Q: What does DFT (r2SCAN) give for LaPt2Ge2 (P4/nmm) (r2SCAN structure)?
A: The ballistic conductance per area (across the (001) plane) is 0.242 ×10¹⁵ S/m², the ballistic conductance per area (across the (100) plane) is 0.662 ×10¹⁵ S/m², the ballistic conductance per area (across the (110) plane) is 0.658 ×10¹⁵ S/m², the ballistic conductance per area (across the (101) plane) is 0.615 ×10¹⁵ S/m² and the ballistic conductance per area (across the (111) plane) is 0.631 ×10¹⁵ S/m².